At the DFT-PBE level, Sn2PbGeSi8 (space group Cm) (remark: doubtful: it includes the strain energy of another functional's geometry) shows a mixing energy relative to Sn3GeSi8 and Pb3GeSi8 in the Cm structure of 0.477 meV atom⁻¹.